Calculated properties

r2SCAN meta-GGA run on CsRbTaVN4 [I-4] finished: mass density = 5.49 g/cm³, atomization energy per atom = 5.17 eV/atom
r2SCAN+D4 run on SbAs [R3m, no. 160] finished: modulus of elasticity in shear = 29 GPa, Young's modulus of elasticity = 71 GPa
r2SCAN meta-GGA run on Pd3Ag2Au4 [P31m, no. 157] finished: net spin moment = 0.00 Bohr magnetons per atom
r2SCAN meta-GGA run on HfW6O12 (11-20) [R-3, no. 148] finished: vacuum work function = 4.39 eV
r2SCAN meta-GGA run on CsSbO3 [R-3, no. 148] finished: computed energy gap = 3.40 eV
RPBE run on LiRuZnSb [F-43m], (110) surface finished: DFT (RPBE) adsorption energy for H* = -0.31 eV
r2SCAN meta-GGA run on TaRu2Zn [Fm-3m, no. 225] finished: E_f = -0.40 eV/atom
r2SCAN meta-GGA run on BaTcO3 [P63/mmc, no. 194] finished: V/N = 13.8 Å^3/atom
r2SCAN+rVV10 run on CdAl2GeAs4 [I-4, no. 82] finished: V/N = 23.8 Å^3/atom
r2SCAN meta-GGA run on Y5Ru3 [P63/mcm] finished: V/N = 23.2 Å^3/atom
r2SCAN+rVV10 run on Tb6IrI10 [P-1, no. 2] finished: electron density-of-states effective mass = 2.79 m_e, density of states effective mass of holes mdh = 2.15 m_e, smallest splitting between the lowest and next conduction bands near the conduction band minimum = 0.72 eV, electron effective mass in the lightest direction = 1.81 m_e, heaviest principal electron mass = 8.62 m_e, magnitude of the exchange splitting of the conduction band edge = 0.73 eV
DFT (PBEsol) run on La3Co4Si2B2Br [I-4m2, no. 119] finished: V/N = 17.5 Å^3/atom
r2SCAN meta-GGA run on ZnGa2TeS3 (01-1) [P1, no. 1] finished: E_surf = 0.47 J/m²
r2SCAN meta-GGA run on La3CSb [Cmmm] finished: mass density = 6.51 g/cm³, atomization energy per atom = 5.11 eV/atom, N(EF) = 0.675 per eV per atom
r2SCAN meta-GGA run on NbP [P63/mmc, no. 194] finished: E_f = -1.03 eV/atom
r2SCAN+U run on FeGaCrO4 [Imma, no. 74] finished: computed energy gap = 2.00 eV
r2SCAN+U run on CdNiPt3O8 [R-3m, no. 166] finished: net spin moment = 0.00 Bohr magnetons per atom
r2SCAN meta-GGA run on Zr4TcPd11 [I4/mmm, no. 139] finished: V/N = 16.0 Å^3/atom
r2SCAN meta-GGA run on GaZr4P2Te4 [P2/m, no. 10] finished: E_f = -1.13 eV/atom
r2SCAN+U run on MnF2 [Pbca, no. 61] finished: mass density = 4.37 g/cm³, E_hull (compound itself excluded from the hull) = 5 meV atom⁻¹ [experimental value: MnF2 (tetragonal, P42/mnm): density = 3980 kg/m³ (298 K)]
DFT (PBEsol) run on LaCeNiCu2 [Cmcm, no. 63] finished: modulus of elasticity in shear = 17 GPa, Young's modulus of elasticity = 47 GPa
r2SCAN meta-GGA run on Co9Ge4B2 [I-42m, no. 121] finished: net spin moment = 0.46 Bohr magnetons per atom
r2SCAN meta-GGA run on CaTi2O5 [Cmcm, no. 63] finished: modulus of elasticity in shear = 53 GPa, Young's modulus of elasticity = 143 GPa
r2SCAN meta-GGA run on YHO [Pnma, no. 62] finished: bulk elastic modulus = 124 GPa